First-principles data

Compound & Space group & Method & Computed energy band gap [eV] \\
\hline
La2 O6 Sc1 V1 & P2$_1$/c, no. 14 & HSE06 hybrid DFT & 2.88 \\